Computed values

According to RPBE, the (010) face of MgNiTb in Cmcm (remark: on the Tb side of (010), C next to Tb, H to Ni and Tb) has a dissociative adsorption barrier of gas-phase CH4 (RPBE) of 1.015 eV, a RPBE transition-state energy for CH4 dissociation of 1.01 eV and a DFT-RPBE energy of side-by-side CH4 dissociation products of -0.05 eV.